{"formula": "Ti2Ru8AlSi5", "sg": "P4/mmm, no. 123", "case": "slab: large", "xc": "r2SCAN", "remark": "+1.85 eV on another face", "meta-GGA (r2SCAN) adsorption energy for *C [eV]": 2.08}
{"formula": "(0001) Co31Pt9Cu6Ge2 surface", "sg": "P3m1, no. 156", "xc": "r2SCAN", "meta-GGA (r2SCAN) adsorption energy for *C [eV]": 2.96, "CH3 adsorption energy (r2SCAN) [eV]": 0.50, "r2SCAN adsorption energy of C relative to that of CH3 [eV]": 2.46}
{"formula": "(210) MnCoP surface", "sg": "Pnma, no. 62", "case": "slab: large", "xc": "r2SCAN", "meta-GGA (r2SCAN) adsorption energy for *C [eV]": 3.56, "meta-GGA (r2SCAN) adsorption energy for *O [eV]": -0.32, "r2SCAN adsorption energy of C relative to that of O [eV]": 3.88}
{"formula": "(0001) Co15Pt5Cu3Ga surface", "sg": "P-3m1, no. 164", "case": "slab: large", "xc": "r2SCAN", "meta-GGA (r2SCAN) adsorption energy for *C [eV]": 4.30, "CH3 adsorption energy (r2SCAN) [eV]": 0.83, "r2SCAN adsorption energy of C relative to that of CH3 [eV]": 3.47}
{"formula": "Mo3Pt2N", "sg": "P4132", "case": "(110) surface, slab: large", "xc": "r2SCAN", "meta-GGA (r2SCAN) adsorption energy for *C [eV]": 1.18, "meta-GGA (r2SCAN) adsorption energy for *O [eV]": -1.36, "r2SCAN adsorption energy of C relative to that of O [eV]": 2.54}
{"formula": "(311) C15 LaNi2 surface", "xc": "r2SCAN", "meta-GGA (r2SCAN) adsorption energy for *C [eV]": 1.30}
{"formula": "FeGe2 (iron digermanide)", "sg": "I4/mcm, no. 140", "case": "(110) facet, slab: large", "xc": "r2SCAN", "meta-GGA (r2SCAN) adsorption energy for *C [eV]": 2.88, "meta-GGA (r2SCAN) adsorption energy for *O [eV]": -0.03, "r2SCAN adsorption energy of C relative to that of O [eV]": 2.91}
{"formula": "(110) Ir2Be2Zn surface", "sg": "I4/mmm, no. 139", "xc": "r2SCAN", "meta-GGA (r2SCAN) adsorption energy for *C [eV]": 1.73}
{"formula": "(10-11) TaMo5HTe8 surface", "sg": "P31, no. 144", "case": "slab: large", "xc": "r2SCAN", "meta-GGA (r2SCAN) adsorption energy for *C [eV]": 3.12, "meta-GGA (r2SCAN) adsorption energy for *O [eV]": -0.69, "r2SCAN adsorption energy of C relative to that of O [eV]": 3.81}